According to HSE06, oxygen vacancy near the interface of (110)-oriented GaAs with HfO₂ (0.0 Å deep in GaAs, measured from interface 1 (upper (110) face of GaAs against HfO₂), 1 Ga + 1 Hf neighbours) (remark: one site in one model; shallow levels aren't counted) has a lowest-energy charge state with the Fermi level at the GaAs valence band edge of 0.00 e and a thermodynamically stable charge state at EF = E_CBM in GaAs of -2 e.
At the HISS level, P vacancy (V_P) near the heterojunction of pseudomorphic In₀.₅Ga₀.₅P with GaAs(001) (0.7 Å deep in In₀.₅Ga₀.₅P from interface 1, site coordinated by 3 Ga and 1 In) (remark: one site in one model; shallow levels aren't counted; includes a wider rearrangement of the stack) shows a lowest-energy charge state with the Fermi level at the GaAs valence band edge of 1 e and a thermodynamically stable charge state at EF = E_CBM in GaAs of -3 e.
According to HISS, an As vacancy near the interface of pseudomorphic Al0.25Ga0.75As on GaAs(001) (0.7 Å into the GaAs from interface 1, at a site bonded to 4 Ga) (remark: one site in one model; shallow levels aren't counted; the defect moves or rebonds away from this site) has a lowest-energy charge state with the Fermi level at the GaAs valence band edge of 3 e and a thermodynamically stable charge state at EF = E_CBM in GaAs of -3 e.
According to r2SCAN, a Ga vacancy near the Al₂O₃/Ga-terminated GaAs(001) interface (at 0.1 Å into GaAs off interface 1, the cation-terminated GaAs (001) upper face bordering Al₂O₃, with bonds to 2 As and 3 O) (remark: one site in one model; shallow levels aren't counted; includes a wider rearrangement of the stack) has a lowest-energy charge state with the Fermi level at the GaAs valence band edge of -1 e and a thermodynamically stable charge state at EF = E_CBM in GaAs of -3 e.